Simulation summary

When the (110) cubic IrMnNbRu surface (space group F-43m) (6.5 Å thick layer) is calculated with TM, the magnetic moment is 1.0 μB/atom.
When a neutral sulfur monovacancy in tetragonal BeS2Zn (space group I-42d) (32-site supercell) is calculated with TASK, the calculated largest energy gap near the Fermi level is 3.279 eV and the calculated HOMO-LUMO gap is 3.279 eV.
We ran r2SCAN meta-GGA on the (100) tetragonal GeSc2Te4 surface (space group I-4m2) (5.9 Å thick layer) and found that its γ_surf is 0.2 J/m2.
When orthorhombic Cr2MnO8Te (space group Cmmm) is calculated with DFT (PBEsol) (remark: not the ground state), the mean density of states in a window of roughly ±0.4 eV centred on EF is 0.342 states/eV per atom, the spin polarisation in the vicinity of the Fermi level is 54.63 % and the largest local magnetic moment (spin contribution) is 2.183 Bohr magnetons.